We ran SevenNet-0 (machine-learned potential) on ZrAuCu3Ni (R3m) and found that its transverse speed of sound in a polycrystal is 1.958 km/s and its elastic Debye temperature is 272.8 K.
When CuMoO4 (C2/c) is calculated with GGA-PBEsol (remark: doubtful), the density of states within about 0.4 eV of the Fermi level is 0.211 states/eV per atom.
When the (001) surface of Ca2FeN2 (C2/m) (16.9 Å film) is calculated with r²SCAN (remark: not the ground state), the surface energy is 1.22 J/m².
We ran HSE on a Ni atom occupying a Pd lattice site (Ni(Pd)) in BaCa3Pd (I4mm) (sublattice concentration 1/5) (remark: doubtful: it includes the strain energy of another functional's geometry) and found that its substitution energy is 1.57 eV.
When YCd7Se8 (P4/mmm) (distant pair) is calculated with HSE (remark: doubtful: it includes the strain energy of another functional's geometry), the interaction energy of the pair (negative for attraction) is 0.815 eV.
We ran DFT-LDA on ZrVI6 (P-31m) (remark: not the ground state; doubtful: the moment doesn't fit the electron count, so bands are partly filled on this k-mesh) and found that its largest spin moment on one atom is 2.210 μB.
When a (110) film of LaY4Au5 (thickness ≈ 10 Å, Ag substituted for the outermost Au) is calculated with r²SCAN (remark: doubtful), the density of states within about 0.2 eV of the Fermi level is 0.892 states/eV per atom.
We ran r2SCAN+SOC on a neutral Ru vacancy in a sheet of RuTlOCl4 (28-atom cell) and found that its density of states within about 0.4 eV of the Fermi level is 0.460 states/eV per atom.
We ran r²SCAN on a Ge atom occupying a P lattice site (Ge(P)) in CrVO4-type AlPO4 (sublattice concentration 1/8) and found that its net spin moment of the cell is 1 μB and its largest spin moment on one atom is 0.292 μB.
We ran PBE0 on a N atom occupying an O lattice site (N(O)) (site 8 of 8) in ordered Ta1.5Nb0.5O5 (Cm) (10% N-doped) and found that its calculated widest gap near the Fermi level is 3.385 eV, its calculated gap between filled and empty levels is 3.385 eV, its net spin moment of the cell is 1 μB and its largest spin moment on one atom is 0.607 μB.
We ran EAM (force field) on Ta6W5Al (Immm) and found that its shear modulus (Hill average) is 84.27 GPa, its Young's modulus (Hill average) is 221.9 GPa, its Poisson's ratio (Hill average) is 0.316, its longitudinal speed of sound in a polycrystal is 4.365 km/s, its transverse speed of sound in a polycrystal is 2.263 km/s and its elastic Debye temperature is 292.8 K.
When a neutral Te-on-In antisite defect (Te(In)) (site 3 of 3) in InTe (C2/m) (calculated in a cell of 36 atoms) is calculated with r2SCAN+D3(BJ), the mean outward shift of the defect site's first shell of neighbours is 0.228 Å and the largest shift of a host atom is 0.407 Å.
When the (110) surface of MgY2Au (P4/mmm) (7.8 Å film) is calculated with GGA-PBEsol, the work function is 3.61 eV.
When a (100) film of MgRuGa (~10 Å thick, indexed on the ordered crystal's axes) is calculated with N12, the work function is 3.94 eV.
We ran GGA-PBEsol on a Si atom occupying an In lattice site (Si(In)) (next to 12 Cu, 3 In and 1 Mg) in MgCu8In3 (P3m1) (sublattice concentration 1/9) and found that its density of states within about 0.4 eV of the Fermi level is 0.249 states/eV per atom.
When SrMg5Zn2 (Immm) is calculated with HSE, the density of states within about 0.4 eV of the Fermi level is 0.405 states/eV per atom.
When a neutral Al-on-Ti antisite defect (Al(Ti)) in TiRu3Al2 (P4/mmm) (24-atom supercell, referenced to the pure elements) is calculated with HSE (remark: doubtful: it includes the strain energy of another functional's geometry), the defect formation energy is 0.50 eV.
We ran HSE on Ni substituting for Cr in HfCrN (P4/nmm) (1 in 8) (remark: doubtful) and found that its net spin moment of the cell is 1.615 μB and its largest spin moment on one atom is 3.346 μB.
We ran GAM on the (001) surface of AgZn4 (I4/mmm) (9.6 Å film) (remark: doubtful) and found that its density of states within about 0.2 eV of the Fermi level is 0.415 states/eV per atom.
When ordered Hg0.2Mg0.4Zn0.4Se0.2Te0.8 (Cm) is calculated with PET-OMat-S (machine-learned potential), the energy of formation is -0.60 eV per atom.
When a (010) film of YPt2In (~9 Å thick, indexed on the ordered crystal's axes) is calculated with v2-sregTM, the density of states within about 0.2 eV of the Fermi level is 0.449 states/eV per atom.
When a Br atom occupying a Cl lattice site (Br(Cl)) in Cs2SeF4Cl2 (I4/m) (sublattice concentration 1/8) is calculated with PBE0, the calculated widest gap near the Fermi level is 4.451 eV and the calculated gap between filled and empty levels is 4.451 eV.
When a sheet of ordered Hf0.25Zr0.5Ti0.25S2 (Pm) (1L) is calculated with HSE06+D3, the calculated band gap is 1.58 eV.
When Al2S2Se (I41md) is calculated with GGA-PBEsol, the elastic constant C33 is 49.39 GPa, the elastic constant C44 is 21.05 GPa, the Poisson's ratio (Hill average) is 0.225, the longitudinal speed of sound in a polycrystal is 4.487 km/s, the transverse speed of sound in a polycrystal is 2.672 km/s and the elastic Debye temperature is 305.4 K.